Calculations on alpha-bismuth iron oxide with r2SCAN (remark: doubtful) yield a shortest distance from Bi to its first shell of neighbours of 2.287 Å and a longest distance from Bi to its first shell of neighbours of 2.495 Å.